When PdCuIn [P3m1] (same cell size and shape as NiCuIn) is calculated with DFT-r2SCAN, the calculated band-gap energy is 0.00 eV.
When HfTlAlP₂ [P4̄m2] (same cell size and shape as HfTlAlAs₂) is calculated with r2SCAN+rVV10, the calculated band-gap energy is 0.00 eV.
When SiGe [P-6m2] is calculated with GFN1-xTB (tight binding), the calculated band-gap energy is 0.26 eV. In experiments on Si0.5Ge0.5 (alloy, amorphous), the optical gap is 1.43 eV (film, hydrogenated a-Si,Ge:H, about 50 at.% Ge, magnetron sputtered, Tauc plot).
When HfWCSi [R3m] (-2% uniaxial deformation along [11̄00]) is calculated with WC, the calculated band-gap energy is 0.00 eV.
When Nb₂Cr₂CN [P4mm] (+3% axial strain along [100] at fixed cross-section) is calculated with DFT-PBE, the calculated band-gap energy is 0.00 eV.
We ran DFT-PBEsol on TaNi₃Cu₃Ga [Pmmm] (-2.4% axial strain along [100] at fixed cross-section) and found that its calculated band-gap energy is 0.00 eV.
We ran DFT-HSE06 on W₂MoSi₆ [C222] and found that its calculated band-gap energy is 0.36 eV.
When Pb₂BiTaO₆ [Pmm2] is calculated with DFT-HSE06, the calculated band-gap energy is 2.25 eV.